Calculated properties

Within r²SCAN, hexagonal In1 O2 Y1 (P6₃/mmc, No. 194) (at the lattice parameters of InBiO₂) is found to have a density of states within about 0.2 eV of the Fermi energy of 0.181 states/eV per atom.
monoclinic Co2 Ni1 Ta2 V1 (C2/m, No. 12) was studied in HSE06, where its average volume per atom equals 12.9 Å³/atom.
Within r2SCAN+rVV10, SnGeBi2Te5 (R3m) (remark: without LO-TO splitting) is found to have a highest optical phonon frequency at Γ of 175 1/cm.
Cu2CoHfSe4 (I-42m) was studied in SevenNet-l3i5 (machine-learned potential), where its average volume per atom equals 22.9 Å³/atom.
monoclinic Fe2 Mg1 O3 (C2/m, No. 12) (P = 4.5 GPa) was studied in PBEsol+DMFT (remark: not the ground state), where its largest persistent d-electron local moment in the paramagnet equals 3.843 μ_B and its maximum equal-time d-shell moment equals 3.863 μ_B.
Within PET-OMAD-S (machine-learned potential), Ta3NbC2 (Pm) (remark: without LO-TO splitting) is found to have a highest optical phonon frequency at Γ of 695 1/cm.
Within rev-vdW-DF2, chalcopyrite copper gallium telluride is found to have a calculated Eg^dir of 0.276 eV. When it is measured, the band gap is 1.23 eV (chalcopyrite).
tetragonal Pb5 Si2 Sn1 (I4̄, No. 82) was studied in PET-OMat-S (machine-learned potential), where its average volume per atom equals 36.0 Å³/atom.
Within GGA-PBEsol, trigonal As3 Ga6 N2 P1 (P3m1, No. 156) is found to have an average volume per atom of 18.3 Å³/atom.
Within r²SCAN, triclinic Ag2 Be1 Ge1 Se1 Te3 (P1, No. 1) (-1.5% (001) biaxial strain) is found to have an E_strained − E_unstrained of 2.105 meV per atom and an average in-plane stress (σxx + σyy)/2 (tensile > 0) of -0.845 GPa.
Within LDA, Ti₂InC MAX phase is found to have an average volume per atom of 14.3 Å³/atom.
monoclinic Pb2 S1 Se1 Sn1 Te1 (C2, No. 5) was studied in rev-vdW-DF2 (remark: doubtful: the cell and its end members may not have kept one structure), where its ΔH_mix relative to Pb₂SnSSe₂ (Imm2) and Pb₂SnSTe₂ (Imm2) equals 11.51 meV per atom.